First-principles data

monoclinic Ge6SSeTe4 [Cm] by LDA → mean atomic volume 27.1 Å^3/atom